Simulation summary

Within r2SCAN+rVV10, a surface Pt atom (bonded to 9 Pt, and to C and W of the adsorbate; 0.2 Å above the adsorbate-free surface's top heavy atom) beside the adsorbed product of the step W(CO)5* → W(CO)4* + CO* (earlier: W(CO)6 dissociates at its bond to CO) on clean Pt(111) (areal coverage of 0.94 per square nanometer) (remark: the program warned about the relaxation's electronic state; the product may have lower forms) is found to have a shortest Pt–Pt bond of 2.79 Å, a longest Pt–Pt bond of 2.93 Å, a platinum–carbon bond distance to the adsorbate of 2.09 Å and a platinum–tungsten bond distance to the adsorbate of 3.38 Å.